First-principles data

## CdCaBaP2 [Cmc21, no. 36]
r²SCAN+rVV10 shifted to the HSE06 gap results
refractive index at 589 nm (along a): 3.48
refractive index at 589 nm (along b): 3.72
refractive index at 589 nm (along c): 3.32

## InZn2As2 [P-3m1, no. 164]
r2SCAN results
bulk modulus: 60 GPa